Computed values

amorphous In-Ga-Zn-O (In:Ga:Zn = 3:1:1), Zn atom (bonded to 5 O at 1.90 to 2.40 Å), defect-free, quenched sample 4 by r²SCAN (remark: such values missed their lab check; a learned potential made the glass) -> quadrupole coupling C_Q of ⁶⁷Zn 19.0 MHz, field-gradient asymmetry η 0.45
a-InGaZnO4 cooled at a rate of 270 × 10¹² K/s, O atom (bonded to 2 Ga and 2 Zn; 3.09 Å from the defect) at an O vacancy holding one H (charge +1; as H on metal; the missing O was bonded to 2 In, 1 Ga and 1 Zn; nearest metals In at 2.0 Å, Zn at 2.2 Å, In at 2.8 Å, Ga at 3.3 Å and Ga at 3.5 Å) by r²SCAN (remark: such values missed their lab check; a learned potential made the glass; includes a lasting rearrangement of the glass) -> quadrupole coupling C_Q of ¹⁷O 3.31 MHz, field-gradient asymmetry η 0.47
gas-phase reaction Hf(nPr)Cl3 → HfHCl3 + propene by PBE0-D3(BJ) -> magnitude of the transition state's imaginary frequency 219 cm-1, C-H distance in the transition state (breaking bond) 1.824 Å, Hf-C distance in the transition state (breaking bond) 2.462 Å, Hf-H distance in the transition state (forming bond) 1.840 Å
the reaction AlH* → Al* + H* on Al/Rh-terminated RhAl(110) by harmonic transition-state theory on r2SCAN+rVV10//rev-vdW-DF2 (remark: the same calculation in rev-vdW-DF2 missed its lab check on barriers) -> log10 of the forward rate constant in s⁻¹ (200 °C) 9.5, log10 of the forward rate constant in s⁻¹ (300 °C) 10.2, log10 of the forward rate constant in s⁻¹ (400 °C) 10.6, log10 of the backward rate constant in s⁻¹ (300 °C, per site at unit coverages) 9.9
silylation channel of the gas-phase WF6 + Si2H6 reaction leading to W(SiH3)F5 + SiH3F by PW6B95-D3(BJ)//ωB97X-D3(BJ) (remark: not checked against measurements) -> reaction enthalpy at 298 K 32.0 kJ/mol
the gas-phase dissociation MoOCl(OtBu) → MoOCl + OtBu by ωB97M-V//ωB97X-D3(BJ) (remark: not checked against measurements) -> bond dissociation energy at 0 K 4.24 eV
surface reaction Al(N(CH3)2)2I(ads) → Al(N(CH3)2)2(ads) + I(ads) on Al3Ta(110) with Al termination by r2SCAN+rVV10//rev-vdW-DF2 (remark: this method puts whole depositions too far uphill) -> reaction energy (each species adsorbed separately) 0.57 eV
clean W(110), reaction Mo(NMe2)4 → Mo(NMe2)3* + NMe2* (Mo(NMe2)4 = tetrakis(dimethylamido)molybdenum) at a full inhibitor layer of butanethiol (bound by BuSH → C4H9* + S* + ½ H2; 2.7 per nm²), 1.48 nm² cell, gas at 10 Pa by transition-state theory on optB88-vdW//r2SCAN+rVV10 (remark: not checked against measurements; an unconfirmed saddle; the inhibitors move aside, over an unknown barrier; the product can fall back, so it assumes a further step that takes 1 s; with estimated vibrations) -> log10 of the net rate per site in s⁻¹, ignoring competing reactions (150 °C) -9.4, log10 of the net rate per site in s⁻¹, ignoring competing reactions (250 °C) -9.4, log10 of the net rate per site in s⁻¹, ignoring competing reactions (350 °C) -10.7
gas-phase dissociative ionization e⁻ + GaH3(NCMe) → GaH2(NCMe)⁺ + H + 2 e⁻, NCMe: acetonitrile by ωB97M-V//ωB97X-D3(BJ) (remark: not checked against measurements) -> thermochemical threshold energy at 0 K 8.77 eV
HfSiO4/Si(001) interface, mean line of the regular Si atoms inside the amorphous HfSiO4 in a stack by PBEsol ΔSCF on HSE06 geometries (remark: one small model of the interface; includes this model's interface dipole) -> core-level Si 2p binding energy (from the valence band maximum of Si, calibrated to one measured line) 102.71 eV
Cu3Au-type HfIr3, r2SCAN structure by r2SCAN + SOC -> mean Fermi velocity 5.38 ×10⁵ m/s
O-precovered Mo(110) (10.7 O per nm²) with adsorbed HCl, 1.12 nm² cell by r2SCAN+rVV10//rev-vdW-DF2 (remark: the same calculation in rev-vdW-DF2 missed its lab check on clean surfaces; an adsorbed state may be short-lived; the layer has a lower arrangement that the search missed) -> adsorption energy (negative if bound) -0.57 eV
GaCl3 on the Si(100)-(2×1):H surface, one H on every dimer atom, coverage 0.85 per nm², intact by r2SCAN+rVV10 (remark: at best metastable, as a reacted form is lower in r2SCAN+rVV10) -> deformation energy of the surface 0.11 eV, deformation energy of the adsorbate 0.19 eV, interaction energy of the deformed adsorbate and surface -0.97 eV, nonlocal dispersion term of the adsorption energy -0.32 eV, zero-point energy change on adsorption 0.02 eV, highest harmonic wavenumber of the adsorbate 438 cm-1
the aqueous cleavage of the Si-O bond of Si(CH3)(OH)2-OH (a cluster model of a low-k organosilicate) by HF, 3 further explicit waters, etchant at 1 mol/L, associative path by B3LYP-D4/C-PCM (remark: this method missed its lab check) -> Gibbs energy rise at 25 °C (between the two points that set ωB97M-V's barrier) 76.1 kJ/mol
clean CoSi2(111) surface with Si–Co–Si trilayer termination, Cl atom (in Cl2Si; bonded to Si; one of 2 alike) of reacted SiCl4 (split into Cl2Si (on Co) and 2 × Cl (on Co and Si)), coverage 0.91 per nm² by r2SCAN+rVV10 (remark: other products may be lower) -> bond length Cl-Si 2.05 Å, height above the adsorbate-free surface's top heavy atom 2.9 Å
OH/NH-terminated β-Si3N4(0001) (6.0 OH/nm², 6.0 NH/nm²), etch step (*N)SiF3 + HCl(g) → *NH + SiClF3(g) (HCl breaking the last Si-N back bond; once the site has reacted with 2 HF), 1.50 nm² cell by RPBE//r2SCAN+rVV10 (remark: r2SCAN+rVV10 missed its lab check on barriers; the reference surface relaxed to a lower form; the surface is metastable, as it has a lower form) -> activation barrier (from the adsorbed state) 1.31 eV, transition-state energy (relative to the separated reactants) 1.21 eV, reverse barrier (from the adsorbed products) 1.78 eV
clean Ru(0001), O atom (in O2Ru; bonded to Ru, and to Ru of the surface) of reacted RuO4 (split into O2Ru (on Ru) and 2 × O (on Ru)), coverage 0.99 per nm² by r2SCAN ΔSCF on r2SCAN+rVV10 geometries (remark: its lab check passed, but had no case like this; other products may be lower) -> core-level O 1s binding energy (from the Fermi level, calibrated to one measured line) 529.61 eV
an O vacancy near the interface of amorphous Al2O3 on amorphous InGaZn4O7, 0.2 Å into the amorphous Al2O3 from interface 1, total charge +1, reaction: H in the O vacancy → the vacancy + H on a nearby anion by HSE06 (remark: one path at one site in one model; may include a change elsewhere in the stack; not checked against measurements) -> forward barrier 1.28 eV, reverse barrier 1.29 eV, reaction energy (final less initial state) -0.01 eV
Si in place of one Mo atom 4.6 Å below the Mo/Si-terminated tetragonal MoSi2(110) surface by BEEF-vdW on rescaled rev-vdW-DF2 geometries (remark: the same calculation in rev-vdW-DF2 missed its lab check on pure metals) -> substitution energy (Si taken from solid Si, Mo returned to solid Mo) 4.61 eV
Ta (Im-3m, no. 229), bismuth replacing tantalum at the pure edge (1/2)⟨111⟩ dislocation, Burgers vector 1/2⟨111⟩, line along ⟨112⟩, glide plane (110), one defect per 8.0 Å of line by PBEsol -> distance from Bi to its nearest atom (in the bulk) 2.95 Å, Löwdin charge of Bi (in the bulk) -0.01 e
isolated system of one neutral iron atom and one neutral molybdenum atom, lowest electronic state found, relative to the separate atoms by scalar-relativistic r2SCAN (remark: not checked against measurements) -> interaction energy (0.25 Å apart) 11076.4 eV, interaction energy (0.3 Å apart) 7195.6 eV, interaction energy (0.35 Å apart) 4802.6 eV, interaction energy (0.4 Å apart) 3346.8 eV, interaction energy (0.45 Å apart) 2392.5 eV, interaction energy (0.5 Å apart) 1748.1 eV
rhodium silicide RhSi (Pnma, no. 62), (1 0 2) surface plane, outer planes as cut: Si/Rh/Si/Rh at depths of 0.0/0.1/0.4/0.9 Å, axes: 5.6 × 3.1 × 6.4 Å by RPBE//rev-vdW-DF2 (remark: not checked against measurements) -> surface energy 2.25 J/m2
a-SiO2 (4.1 OH/nm²), C atom (in a molecule with no bond to the surface; bonded to 3 H and N; one of 2 alike) of intact adsorbed HNMe2, coverage 0.69 per nm² by r2SCAN on r2SCAN+rVV10 geometries (remark: one small patch, and a learned potential made the glass; the surface is metastable, as it has a lower form; at best metastable, as a reacted form is lower) -> Bader charge of C (ground state) 0.28 e, Bader charge of C (with the core hole, counting its charge) -0.77 e, adsorbate's gain of Bader electrons with the core hole (which overstates the charge transfer) 0.08, range of the initial-state C 1s shifts over the like atoms (highest less lowest) 0.19 eV
saddle-point configuration for an inward C hop at the Rh(110) surface, 1.6 C atoms/nm², between its most stable site up to 2.15 Å deep and that 2.15 to 4.3 Å deep by rev-vdW-DF2 -> height of C above the clean surface's top atoms -3.25 Å, distance from C to the nearest Rh 1.82 Å, Bader charge of C -0.38 e